Computed values

r2SCAN+rVV10 gives lutetium incorporated on the titanium sublattice (LuTi) in ilmenite-type nickel titanium oxide (1/8 substitution) (remark: not the ground state) a calculated width of the largest electronic gap close to E<sub>F</sub> of 1.829 eV and a calculated energy gap between occupied and unoccupied states of 0.000 eV.
GW (G0W0 from r2SCAN) predicts that Se substituting for Cl in Ba4As2ClI [P2/m] (1 in 4) has a calculated width of the largest electronic gap close to E<sub>F</sub> of 0.945 eV.
DFT-HSE06 predicts that cadmium incorporated on the scandium sublattice (CdSc) in ScCuZrSe<sub>4</sub> [No. 74] (1/4 substitution) has a calculated width of the largest electronic gap close to E<sub>F</sub> of 0.599 eV and a calculated energy gap between occupied and unoccupied states of 0.000 eV.
DFT-HSE06 predicts that Tl<sub>5</sub>Te<sub>2</sub>Br [No. 140] has a calculated width of the largest electronic gap close to E<sub>F</sub> of 0.522 eV and a calculated energy gap between occupied and unoccupied states of 0.522 eV.
vdW-DF2 gives lutetium incorporated on the tantalum sublattice (LuTa) in wolframite indium orthotantalate (1/4 substitution) a calculated width of the largest electronic gap close to E<sub>F</sub> of 3.175 eV and a calculated energy gap between occupied and unoccupied states of 0.134 eV.
CAM-B3LYP predicts that bismuth incorporated on the phosphorus sublattice (BiP) in CdSnPAs [No. 1] (1/10 substitution) has a calculated width of the largest electronic gap close to E<sub>F</sub> of 2.710 eV and a calculated energy gap between occupied and unoccupied states of 2.710 eV.
DFT-HSE06 predicts that HgZn<sub>2</sub>Te<sub>3</sub> [No. 5] has a calculated width of the largest electronic gap close to E<sub>F</sub> of 1.160 eV and a calculated energy gap between occupied and unoccupied states of 1.160 eV.
DFT-HSE06 gives tungstic oxide (WO<sub>3</sub>) [No. 113] a calculated width of the largest electronic gap close to E<sub>F</sub> of 2.560 eV and a calculated energy gap between occupied and unoccupied states of 2.560 eV. In the lab, WO3 (phase not stated) shows a band gap of 2.8 eV (indirect, approximate).
DFT-r2SCAN predicts that ordered In<sub>0.25</sub>Ga<sub>0.75</sub>P<sub>0.75</sub>Sb<sub>0.25</sub> [No. 25] has a calculated width of the largest electronic gap close to E<sub>F</sub> of 0.321 eV and a calculated energy gap between occupied and unoccupied states of 0.321 eV.
DFT-HSE06 predicts that sulfur incorporated on the oxygen sublattice (SO) (6-fold site) in Sr<sub>6</sub>ZrO<sub>8</sub> [No. 225] (12.5% S doping) has a calculated width of the largest electronic gap close to E<sub>F</sub> of 4.819 eV and a calculated energy gap between occupied and unoccupied states of 4.819 eV.
WC predicts that a neutral Cu vacancy in CuInCl4 [I-4] (30-atom cell) has a calculated width of the largest electronic gap close to E<sub>F</sub> of 1.824 eV and a calculated energy gap between occupied and unoccupied states of 0.000 eV.
B3LYP gives a neutral bismuth-site vacancy (VBi) in LiSrBi [No. 62] (supercell of 24 atoms) (remark: doubtful: the moment doesn't fit the electron count, so bands are partly filled on this k-mesh) a calculated width of the largest electronic gap close to E<sub>F</sub> of 0.651 eV, a calculated energy gap between occupied and unoccupied states of 0.000 eV, a M<sub>tot</sub> per cell of 0.750 μ_B and a highest spin magnetic moment among all atomic sites of 0.049 μ_B.
DFT-HSE06 predicts that Ni substituting for Pb in rock-salt PbSe [Fm-3m] (1 in 16) has a calculated width of the largest electronic gap close to E<sub>F</sub> of 0.816 eV, a calculated energy gap between occupied and unoccupied states of 0.816 eV, a M<sub>tot</sub> per cell of 2 μ_B and a highest spin magnetic moment among all atomic sites of 1.558 μ_B. Experiment gives undoped PbSe (cubic, Fm-3m) a band gap of 0.28 eV.
DD-r2SCANH predicts that a neutral hydrogen interstitial (H<sub>i</sub>) in NiBi<sub>2</sub>PtO<sub>6</sub> [No. 146] (supercell of 30 atoms) has a calculated width of the largest electronic gap close to E<sub>F</sub> of 1.320 eV, a calculated energy gap between occupied and unoccupied states of 1.320 eV, a M<sub>tot</sub> per cell of 5 μ_B and a highest spin magnetic moment among all atomic sites of 1.696 μ_B.
DFT-HSE06 predicts that tantalum incorporated on the titanium sublattice (TaTi) in inverse spinel dicobalt titanate [No. 74] (1/4 substitution) (remark: not the ground state; doubtful) has a calculated width of the largest electronic gap close to E<sub>F</sub> of 1.440 eV, a calculated energy gap between occupied and unoccupied states of 0.473 eV, a M<sub>tot</sub> per cell of 23 μ_B and a highest spin magnetic moment among all atomic sites of 2.706 μ_B.
WC predicts that Zn substituting for Si in 2H-SiC [P63mc] (1 in 18) has a calculated width of the largest electronic gap close to E<sub>F</sub> of 1.972 eV and a calculated energy gap between occupied and unoccupied states of 0.000 eV. Experiment gives undoped SiC (2H, P63mc) a band gap of 3.33 eV (indirect).